Calculated properties

r2SCAN ΔSCF on r2SCAN+rVV10 geometries run on clean m-HfO2(-111), Cl atom (in Cl3Si; bonded to Si, and to Hf of the surface; Cl-Si 2.15 Å, Cl-surface Hf 2.93 Å) of the adsorbed product of the step SiCl3* → SiCl2* + Cl* (earlier: Si2Cl6 dissociates at its bond to SiCl3; SiCl3 = trichlorosilyl), coverage 0.76 per nm² (remark: not checked against measurements; the product may have lower forms) finished: Cl 2p3/2 XPS chemical shift referenced to the Cl atom bonded to Si in the free Si2Cl6 molecule = -2.22 eV, ΔBE_initial(Cl 2p3/2) vs. Cl bonded to Si in Si2Cl6(g) = -0.81 eV, final-state contribution to the Cl 2p3/2 core-level shift relative to Cl bonded to Si in gas-phase Si2Cl6 = -1.41 eV